Simulation summary

compound & system & method & remark & result \\
\hline
Ru(PhEt)(chd) adsorbed on Ru(0001) precovered with 0.6 PhEt per nm² & 1.59 nm² cell, PhEt: ethylbenzene, chd: 1,3-cyclohexadiene & optB88-vdW//rev-vdW-DF2 & the same calculation in rev-vdW-DF2 missed its lab check on clean surfaces & adsorption energy, with more negative values meaning stronger binding -1.62 eV; E$_{ads}$ − E$_{ads}$(clean surface), positive if weaker 0.23 eV \\
amorphous porous organosilicate (SiCOH) with a 2:3 molar ratio of methyl groups to silicon (Si$_{27}$C$_{18}$O$_{45}$H$_{54}$ structural model) & reaction Si-CH3 + HF → Si-F + CH4 of one molecule with one Si-CH3 bond, mean over 3 typical bonds & r²SCAN on r²SCAN+rVV10 geometries & barely checked against measurements; the glass is a bond-switching model; probably about 0.2 eV too low, to judge by coupled cluster on molecules & ΔE‡ (relative to the separated gas molecule and glass) 1.51 eV; activation energy relative to the molecule's lowest-energy state next to the bond 1.83 eV \\